compound & symmetry & theory & result \\
\hline
NaCuPuTeSe2 & P21/m & r2SCAN+rVV10 & states at the Fermi level per eV per atom of its element (Cu 3d) 0.15; states at the Fermi level per eV per atom of its element (Pu 6d) 0.064; states at the Fermi level per eV per atom of its element (Pu 5f) 2.03; states at the Fermi level per eV per atom of its element (Te 5s) 0.003; states at the Fermi level per eV per atom of its element (Te 5p) 0.29; states at the Fermi level per eV per atom of its element (Se 4p) 0.044 \\
YPdPtIn & P-6m2 & r2SCAN & states at the Fermi level per eV per atom of its element (Y 4d) 0.68; states at the Fermi level per eV per atom of its element (Pd 4d) 0.17; states at the Fermi level per eV per atom of its element (Pt 5d) 0.23; states at the Fermi level per eV per atom of its element (In 5s) 0.047; states at the Fermi level per eV per atom of its element (In 5p) 0.83 \\
Ti3MnCu2Al3 & P-62m & r2SCAN & states at the Fermi level per eV per atom of its element (Ti 3d) 1.04; states at the Fermi level per eV per atom of its element (Mn 3d) 0.40; states at the Fermi level per eV per atom of its element (Cu 3d) 0.24; states at the Fermi level per eV per atom of its element (Al 3p) 0.39 \\
La3RhAg2In3 & P-62m & r2SCAN & states at the Fermi level per eV per atom of its element (La 5d) 1.12; states at the Fermi level per eV per atom of its element (La 4f) 0.12; states at the Fermi level per eV per atom of its element (Rh 4d) 0.69; states at the Fermi level per eV per atom of its element (Ag 4d) 0.058; states at the Fermi level per eV per atom of its element (In 5s) 0.028; states at the Fermi level per eV per atom of its element (In 5p) 0.72 \\
La4IrGe3 & Pmm2 & r2SCAN & states at the Fermi level per eV per atom of its element (La 5d) 0.80; states at the Fermi level per eV per atom of its element (La 4f) 0.096; states at the Fermi level per eV per atom of its element (Ir 5d) 0.43; states at the Fermi level per eV per atom of its element (Ge 4s) 0.032; states at the Fermi level per eV per atom of its element (Ge 4p) 0.41 \\
Ta2WMn & Pmma & r2SCAN & states at the Fermi level per eV per atom of its element (Ta 5d) 0.24; states at the Fermi level per eV per atom of its element (W 5d) 0.61; states at the Fermi level per eV per atom of its element (Mn 3d) 0.56 \\
Pd2Zn5 & P4/mbm & r2SCAN & states at the Fermi level per eV per atom of its element (Pd 4d) 0.24; states at the Fermi level per eV per atom of its element (Zn 3d) 0.006 \\
CoRuP & F-43m & r2SCAN & states at the Fermi level per eV per atom of its element (Co 3d) 1.35; states at the Fermi level per eV per atom of its element (Ru 4d) 1.36; states at the Fermi level per eV per atom of its element (P 3p) 0.15 \\
Mn3IBr7 & Cm & r2SCAN+U+rVV10 & states at the Fermi level per eV per atom of its element (Mn 3d) 0.39; states at the Fermi level per eV per atom of its element (I 5p) 0.79; states at the Fermi level per eV per atom of its element (Br 4p) 0.54 \\
CrTi4Se8 & R-3m & r2SCAN & states at the Fermi level per eV per atom of its element (Cr 3d) 0.91; states at the Fermi level per eV per atom of its element (Ti 3d) 1.01; states at the Fermi level per eV per atom of its element (Se 4p) 0.094 \\
YbFe6Ge6 & P6/mmm & r2SCAN & states at the Fermi level per eV per atom of its element (Yb 5d) 0.20; states at the Fermi level per eV per atom of its element (Yb 4f) 0.38; states at the Fermi level per eV per atom of its element (Fe 3d) 0.32; states at the Fermi level per eV per atom of its element (Ge 4s) 0.018; states at the Fermi level per eV per atom of its element (Ge 4p) 0.091 \\
LaRhCu2 & Pmmn & r2SCAN & states at the Fermi level per eV per atom of its element (La 5d) 0.62; states at the Fermi level per eV per atom of its element (La 4f) 0.065; states at the Fermi level per eV per atom of its element (Rh 4d) 0.29; states at the Fermi level per eV per atom of its element (Cu 3d) 0.091 \\
Ni15CuZn4 & P4/mmm & r2SCAN & states at the Fermi level per eV per atom of its element (Ni 3d) 0.71; states at the Fermi level per eV per atom of its element (Cu 3d) 0.29; states at the Fermi level per eV per atom of its element (Zn 3d) 0.023 \\
Ba2Sr4Sb3F2 & I4/mmm & r2SCAN+rVV10 & states at the Fermi level per eV per atom of its element (Ba 5d) 1.75; states at the Fermi level per eV per atom of its element (Sr 4d) 0.51; states at the Fermi level per eV per atom of its element (Sb 5s) 0.004; states at the Fermi level per eV per atom of its element (Sb 5p) 0.071; states at the Fermi level per eV per atom of its element (F 2p) 0.035 \\
Co4Rh3Ir2 & C2/m & r2SCAN & states at the Fermi level per eV per atom of its element (Co 3d) 0.73; states at the Fermi level per eV per atom of its element (Rh 4d) 0.63; states at the Fermi level per eV per atom of its element (Ir 5d) 0.76 \\
SrBi2Cu2O4Te2 & I4/mmm & r2SCAN+rVV10 & states at the Fermi level per eV per atom of its element (Te 5p) 0.57 \\